Calculated properties

formula; symmetry; system; theory; remark; result; expt.
oxygen interstitial (O_i) in amorphous InGaZnO4; -; at a site where it rests at charge 0 as a peroxide ion, with O bonded to Ga at 1.95 Å, In at 2.29 Å, and O bonded to Ga at 1.90 Å, Zn at 1.97 Å, Fermi level at the conduction band minimum, against ½O2; HSE06 (relaxed in HSE06); "a learned potential made the glass; not checked against measurements, and a related check on crystals missed; one site in one model"; "energy of formation for charge state 0 0.90 eV; energy of formation for charge state -1 0.62 eV; energy of formation for charge state -2 -0.81 eV"; -
bare Co(0001) slab; -; "Cl atom (bonded to Mo, and to 3 Co of the surface; one of 2 alike) of intact adsorbed MoCl5, coverage 1.19 per nm²"; RPBE ΔSCF on r2SCAN+rVV10 geometries; "its lab check passed, but had no case like this; at best metastable, as a reacted form is lower"; Cl 2p3/2 BE (vs. EF, one-point calibration to experiment) 199.00 eV; -
vapor-phase elimination of atomic I from SiClI to give SiCl; -; -; CCSD(T)//ωB97X-D3(BJ); not checked against measurements; bond dissociation energy at 0 K 2.86 eV; -
gas-phase reaction WOBr4 + SiH4 → W(O)HBr3 + SiH3Br; -; -; r2SCAN-D4//PBE0-D3(BJ); not checked against measurements; one-step enthalpic barrier at 298 K, measured from the isolated reactants 75.7 kJ/mol; -
adsorbed Mo(CO)6 on β-Si3N4(0001) terminated with 6.0 F plus 6.0 NH per nm²; -; coverage 0.67 per nm², intact; HSE06-D3//r2SCAN+rVV10; not checked against measurements; adsorption energy, negative when adsorption is favourable -0.58 eV; -
structural model 2 of SiO2 on (001)-oriented Si; -; "Si atom (bonded to 2 O at 1.61 to 1.63 Å and 2 Si at 2.32 to 2.35 Å; 2.3 Å from the defect's centre; 1.3 Å into the Si from the interface) at a regular Si-Si bond with added H (charge 0; spin moment 1 μB; 1.8 Å into the Si from the interface) in a stack"; r2SCAN ΔSCF on HSE06 geometries; "atoms' shifts narrowly missed their lab check; one small model of the interface; the mean of any spin-split line; atoms move off their sites; the passivant doesn't stay bonded at the defect; the named bond stays whole, and another breaks; the frozen core made Si's shifts 12% too large in test molecules"; Si 2p core-level shift (CLS) referenced to the same atom in the defect-free cell -0.15 eV; -
dissociation of adsorbed CCHCHCHCHC into 2 adsorbed CHCHC on the Si-terminated Mo3Si(110) surface; -; -; rev-vdW-DF2; -; "breaking C–C bond length in the transition state 2.10 Å; imaginary frequency of the transition state (magnitude, rigid slab) 335 cm⁻¹; Q_ads^TS (Bader, net) -3.49 e; zero-point vibrational energy correction to the forward reaction barrier -0.05 eV"; -
dried amorphous SiO2, with strained, exposed Si and 1.4 free OH per nm²; -; "MoCl5 adsorbed on a full inhibitor layer of (dimethylamino)trimethylsilane (bound by SiMe3(NMe2) → SiC3H9* + C2H6N*; 0.7 per nm²), 1.45 nm² cell"; transition-state theory on HSE06-D3(BJ)//r2SCAN+rVV10; "not checked against measurements; one patch of a glass that a learned potential made; the slab has a lower form; with estimated vibrations"; "Arrhenius activation energy of molecular desorption at 400 °C 0.85 eV; log10 of the molecular desorption rate constant in s⁻¹ at 250 °C 8.3; log10 of the molecular desorption rate constant in s⁻¹ at 400 °C 10.2; log10 of the molecular desorption rate constant in s⁻¹ at 550 °C 11.3"; -
decomposition of adsorbed Al(CH3)3 to adsorbed Al(CH3)2 and CH3 over Al/Ni-terminated NiAl(110) with 22.4 preadsorbed nickel atoms per square nanometer; -; 0.94 nm² cell; harmonic transition-state theory on r2SCAN+rVV10//rev-vdW-DF2; "the same calculation in rev-vdW-DF2 missed its lab check on clean surfaces' barriers; the surface itself rearranges; may include the slab's own magnetism; may be too fast, as any rise to the separated fragments isn't counted"; log10 of the reaction probability per incident gas molecule at 300 °C 0.0; -
CCHCHCCCHO* → CCHCHCCCO* + H* on Mo(111); -; -; r2SCAN+rVV10//rev-vdW-DF2; not checked against measurements; reaction energy for separately adsorbed reactants and products -0.35 eV; -
bixbyite In2O3; Ia-3; Ge on In's site next to N on O's site, charge +3, spin 1/2, on the In site with 6 O at a mean 2.19 Å, about C1 symmetry, nucleus: In with 6 O at 2.11 to 2.30 Å, 3.21 Å from the atom with the most spin; r2SCAN on HSE06 geometries; the isotropic part lacks core polarization; "¹¹⁵In isotropic hyperfine constant 79.1 MHz; anisotropic ¹¹⁵In hyperfine interaction constant b (A∥ = a + 2b) 7.24 MHz"; -
non-crystalline In-Ga oxide of metal composition In:Ga = 1:5; -; "Ga atom (neighbours O at 1.85, 1.86, 1.88 and 1.90 Å; nearest metal Ga at 2.77 Å; 3.15 Å from the defect) at an O vacancy (charge +2; the missing O was bonded to 3 Ga; nearest metals Ga at 2.1 Å, Ga at 2.6 Å, Ga at 2.7 Å, Ga at 3.1 Å and Ga at 3.4 Å)"; DFT-r2SCAN; "not checked against measurements; a learned potential made the glass; includes a lasting rearrangement of the glass; without the cell's charged background, about 0.2 eV higher per unit of positive charge; with the core hole its sign may differ"; "initial-state Ga 1s core-level binding energy shift relative to the Ga average in the defect-free film 0.56 eV; Ga 1s binding energy shift in the initial-state approximation, relative to the same atom without the defect 0.29 eV"; -
gas-phase reaction WCl5 + cyclo[OSiH2OSiH2OSiH2] → W(OSiH2OSiH2OSiH2Cl)Cl4; -; "second reactant: a molecular model of a siloxane ring of three Si; surface modeled: silica"; ωB97X-D3(BJ); -; "activation entropy at 298 K and 1 bar relative to the separated reactants on the doublet surface -184.1 J/(mol K); ΔZPE‡ (doublet, relative to separated reactants) 3.9 kJ/mol"; -
SrGaSn; P63/mmc; r2SCAN structure; HSE06 + Boltzmann transport with a constant relaxation time; "the same calculation in r2SCAN missed its lab check on Hall coefficients for a constant mean free path; so anisotropic that a polycrystal's value can lie far from the mean"; "weak-field ordinary Hall coefficient at 295 K with the magnetic field along the a axis -8.41 ×10⁻¹⁰ m³/C; ordinary weak-field Hall coefficient at 295 K with the field along the c axis (negative for electron-like carriers) 3.49 ×10⁻¹⁰ m³/C; ordinary Hall effect (OHE) coefficient averaged over orientations at 295 K (weak field, negative for electrons) -4.45 ×10⁻¹⁰ m³/C"; -
ZnO (P63mc) with Mo on 2.78% of the Zn sites (1.2×10²¹ cm⁻³); -; periodic array of neutral dopants, at the undoped r2SCAN lattice, site symmetry 3m, no spin-orbit coupling; LAK on r2SCAN geometries; not checked against measurements; scattering potential of the dopant for conduction electrons (product of cell volume and r.m.s. matrix element, wave vector change 0.60 Å⁻¹, 1.05 eV from the band edge) 16 eV Å³; -
interstitial N2 molecule in 3:1:2 amorphous In-Ga-Zn oxide (ratio In:Ga:Zn); -; at a site beside a void where it rests at charge 0 as an N2 molecule, with N bonded to Zn at 2.27 Å, and N bonded to no metal, Fermi level at the conduction band minimum, against N2 gas; DFT-r2SCAN; "a learned potential made the glass; not checked against measurements; without dispersion; one site in one model"; energy of formation for charge state 0 0.99 eV; -
ordered Hf0.5Zr0.5O2; Pc; F substitutional on O adjacent to H in an interstitial position, polar orthorhombic phase, Hf and Zr in alternate (001) planes, charge 0, on the O site with 2 Zr at 2.04 to 2.16 Å and 1 Hf at 2.13 Å; DFT-r2SCAN; such values missed their lab check; "O 1s initial-state CLS (binding-energy scale, perfect-crystal reference) of one atom at a distance of 2.4 Å from the defect centre 0.19 eV; initial-state EB(defective) − EB(pristine) for O 1s, averaged over 2 atoms 2.7 Å from the defect center 0.15 eV; initial-state EB(defective) − EB(pristine) for O 1s, averaged over 2 atoms 2.8 Å from the defect center 0.05 eV; O 1s initial-state CLS (binding-energy scale, perfect-crystal reference) of one atom at a distance of 3.0 Å from the defect centre -0.20 eV; initial-state ΔEB(O 1s), defective minus perfect crystal, for a single atom 3.2 Å from the defect centre (lower signed value of 2 site types there) -0.08 eV; initial-state chemical shift of the oxygen 1s binding energy, referenced to the perfect lattice, for the atom with the higher value of 2 distinct kinds lying 3.2 Å from the centre of the defect 0.07 eV"; -
α-Al2O3; R-3c; N substitutional on O adjacent to an O vacancy, in its lowest form at each charge; DFT-HSE06; not checked against measurements; "(1-/0) thermodynamic transition level above the valence band edge 4.64 eV; pressure coefficient of the energy separation from the VBM up to the (0/-1) level -5 meV/GPa; pressure coefficient of the (0/-1) transition level relative to the conduction band, as depth below the CBM 57 meV/GPa"; -
diamond cubic Si; Fd-3m; Ni on Si's site, with the pure elements as reservoirs; rev-vdW-DF2 with HSE06 band edges; not checked against measurements; "defect formation enthalpy with the Fermi energy at midgap 1.52 eV; q minimizing the formation energy E_f(q) at EF = Eg/2 above the VBM 0.00 e"; -
Ti5Si3(10-10) slab; P63/mcm; outer planes as cut: Ti2Si2/Ti2/Ti2/Si2 at depths of 0.0/1.6/2.2/2.5 Å; rev-vdW-DF2; not checked against measurements; work function φ 4.11 eV; Ti5Si3 (P63/mcm): work function 3.71 eV
non-crystalline Al2SiO5; -; reaction Al-O + HF → Al-F + H-O of one molecule with one Al-O bond, at one 1.75 Å bond picked as typical, with the attacked Al bonded to 4 O, and the leaving O to 3 Al at angles of 93° and 146° to the bond, with the molecule beside it, before it reacts; r2SCAN+rVV10; a learned potential made the glass; "d(Al–O) between the attacked and leaving atoms 1.77 Å; separation between the Al under attack and the incoming molecule's F 2.58 Å; d(F_molecule–H_transferred) 1.02 Å; interatomic distance between the departing O and the migrating H 3.41 Å"; -
[Hf(C4H3O6)(OH)2(H2O)]⁻ in aqueous solution; -; "distorted octahedral, singlet, ligand bound by 1 alcohol O and 2 carboxyl O, protonated at alcohol O; ligand, in any protonation state: L-tartrate"; B3LYP-D4/C-PCM with no outer waters; -; "bond length from Hf to the ligand's alcohol O 2.038 Å; minimum Hf–O_carboxyl bond distance 2.209 Å; maximum Hf–O(carboxyl) bond distance 2.236 Å; Hf–OOH distance 2.008 Å; Hf–Ow bond distance 2.264 Å"; -
In-Ga-Zn oxide (amorphous, 2:3:1 metal atomic ratio); -; O atom (bonded to 2 In and 2 Ga at 1.92 to 2.36 Å), defect-free, quenched sample 1; LAK on r2SCAN geometries; "such values missed their lab check; a learned potential made the glass"; ¹⁷O quadrupole coupling C_Q (eQV_zz/h) 2.33 MHz; -
In-Ga-Zn oxide (amorphous, 2:1:3 metal atomic ratio); -; "O atom (bonded to 1 Ga and 3 Zn; 2.89 Å from the defect) at an O vacancy holding one H (charge +1; as H on metal; the missing O was bonded to 1 In and 2 Zn; nearest metals Zn at 2.0 Å, Zn at 2.2 Å, In at 2.5 Å, Zn at 3.0 Å and In at 3.1 Å)"; DFT-r2SCAN; "not checked against measurements; a learned potential made the glass; without the cell's charged background, about 0.2 eV higher per unit of positive charge; with the core hole its sign may differ"; "initial-state O 1s core-level binding energy shift relative to the O average in the defect-free film -0.04 eV; O 1s binding energy shift in the initial-state approximation, relative to the same atom without the defect -0.09 eV"; -